Calculated properties

## Th at the Σ9 symmetric tilt grain boundary with [1-10] tilt axis and (221) habit plane in fcc Ir, X_Ir substitutional at the GB, distance to GB plane 3.7 Å, one X atom per 0.89 nm²
DFT-r2SCAN results
remark: this method missed its lab check
E_seg relative to a substitutional site in bulk Ir (negative if bound): -0.98 eV